Simulation summary

LiAmCl4 in I41/a, no. 88 by r²SCAN => electrons per atom (filled shells, Am 6d) 1.7, electrons per atom (filled shells, Am 5f) 6.2, band centre from the valence band top (filled shells, Am 5f) -0.64 eV, electrons per atom (filled shells, Cl 3p) 5.4, band centre from the valence band top (filled shells, Cl 3p) -2.39 eV